Simulation summary

theta-aluminium oxide, missing Al atom, 4-coordinate Al site, mean Al–O bond length 1.77 Å, spin-only moments 1 μB (charge -2) and 0 μB (charge -3) / HSE06 (remark: an unsure charge correction; such barriers missed their lab check, and real ones can be far lower) / classical thermal barrier for electron capture from the 1D configuration-coordinate model, starting charge state -2 1.28 eV / Marcus barrier for electron capture in charge state -2 1.29 eV / Marcus hole-capture barrier, q = -3 0.16 eV
zincblende Si0.5Ge0.5 [F-43m], Si-site Mn, an ordered alloy, charge -1, spin 2, about Cs symmetry, nucleus: Ge with 3 Si at 2.37 to 2.38 Å and 1 Mn at 2.46 Å, 2.46 Å from the atom with the most spin / PBEsol on HSE06 geometries (remark: may be spin-contaminated; the isotropic part lacks core polarization) / isotropic component of the germanium-73 hyperfine tensor 4.79 MHz / ⁷³Ge axial hyperfine parameter b (defined by A∥ = a + 2b) 0.10 MHz
Al3Ni5 [Cmmm], O at a vacancy of Ni near Ni on Al's site, replacing one 2b Al atom, with the a axis shorter than b / r²SCAN (remark: probably only metastable against splitting into two defects; another form has nearly the same energy; it's magnetic in only some functionals) / distance from the O defect atom to the nearest Ni site of the perfect lattice 1.14 Å
H2 adsorbed on the Al-terminated Al3Ta(110) surface pre-covered by 15.8 Ta nm⁻², supercell area of 1.4 nm² / rev-vdW-DF2 (remark: an adsorbed state may be short-lived; it may split as it lands) / net atoms-in-molecules (AIM) charge of the adsorbate -0.12 e / ΔΦ (after minus before adsorption) -0.04 eV / harmonic ν_max of the adsorbate 3227 1/cm
hexafluorobutadiene adsorbed on GaN(0001), with NH2 on three in four of the top Ga atoms and NH3 on the rest, coverage 0.95 per nm², intact / r2SCAN+rVV10 (remark: the slab has an unscreened polarization field; at best metastable, as a reacted form is lower in r2SCAN+rVV10) / deformation energy of the surface 0.01 eV / energy cost of distorting the adsorbate from its free geometry to its adsorbed geometry 0.06 eV / interaction energy of the deformed adsorbate and surface -0.59 eV / nonlocal dispersion contribution to the adsorption energy -0.35 eV
a-In-Ga-O (cation ratio In:Ga = 1:5), O atom (bonded to 1 In and 2 Ga; 3.90 Å from the defect) at an O vacancy with two H 4.0 and 5.8 Å away (charge +2; as one H on metal and a hydroxyl; the missing O was bonded to 3 Ga; the metals nearest to the vacant site are Ga at 2.1 Å, Ga at 2.2 Å, Ga at 2.6 Å, Ga at 2.8 Å and Ga at 3.0 Å) / r²SCAN (remark: such values missed their lab check; a learned potential made the glass; includes a lasting rearrangement of the glass) / ¹⁷O quadrupole coupling constant (C_Q) 6.30 MHz / η (EFG) 0.29
α-cristobalite SiO2(101) with 4.9 single silanols per nm², band of the symmetric N-C stretch of CH3 bonded to N (one mode per cell) at the reacting site after the step O-H* + SiMe2(NMe2)2 → O-SiMe2(NMe2)* + HNMe2, 1.6 nm² cell / r2SCAN+rVV10 (remark: the product may have lower forms) / mean length of the bonds involved in the stretch 1.469 Å / bond-parallel Cartesian force constant k∥ between the two bonded atoms 18.7 eV/Å² / weight of the assigned motion in the band 68 %
MgO (magnesia) [Fm-3m], knocked-on magnesium atom, 74 eV PKA bonded to 6 O, 184-atom supercell, 0 K, recoil along [-1 -0.88 -0.23], 42° from the direction to a bonded neighbor, impact parameter 0.6 Å relative to the Mg atom 2.9 Å ahead, single trajectory / r2SCAN molecular dynamics (remark: may depend on the cell's size, as an interstitial ended nearer an image of its vacancy) / final N_vac(Mg) 1 / final N_vac(O) 0.00 / number of displaced atoms remaining (interstitial, off-site or antisite) 1 / number of atoms that replaced another atom of the same element 2 / final PKA displacement 2.9 Å
the aqueous cleavage of the Mo-O bond of MoO2(OH)-OMoO2OH (a cluster model of MoO3) by water, 6 further explicit waters, in pure water, hydrolysis / PBE0-D3(BJ)/SMD//B3LYP-D4 (remark: this method missed its lab check; the change with temperature is unreliable; the metal has fewer neighbors than in many solids, so may react far more easily than its film; the metal may hold too few waters; ωB97M-V's barriers on metals are below measured ones; forms with a further bridge, which can be much lower, were left out) / per-bond log10 TST rate (rate in s⁻¹) in water alone at T = 80 °C 4.0 / per-bond log10 TST rate (rate in s⁻¹) in water alone at T = 160 °C 5.0
heavily tin-doped BP (F-43m, 2.7×10²¹ dopant atoms/cm³ on 6.25% of the boron sites), regularly spaced neutral dopants, constrained to the pristine r2SCAN cell, no SO coupling / LAK on r2SCAN geometries (remark: not checked against measurements) / folding-corrected band slope dE/dk at the Fermi surface relative to the undoped band's 1 / retained spectral weight (unfolded band, Fermi surface) 82 % / Sn contribution to the band at the Fermi level 9.5 % / replaced-atom character of the undoped band at the Fermi surface 2.3 %
interstitial Ni in amorphous TiO2, +3 charge state, Fermi level at the middle of the gap, averaged over supercells using the most stable site in each / HSE06 on r2SCAN geometries (remark: not checked against measurements; a learned potential made the glass) / solution energy referenced to the isolated Ni atom -4.77 eV
a-InGaZnO (In:Ga:Zn = 1:1:2), O atom (bonded to 1 Ga and 2 Zn; 3.35 Å from the defect) at interstitial H (charge -1; as H on metal; nearest metals Zn at 1.6 Å, Ga at 1.8 Å, Zn at 2.9 Å, Ga at 3.0 Å and Ga at 3.3 Å) / HSE06 on r2SCAN geometries (remark: such values missed their lab check; a learned potential made the glass; usually not the lowest form at this charge; includes a lasting rearrangement of the glass) / ¹⁷O quadrupole coupling constant (C_Q) -3.82 MHz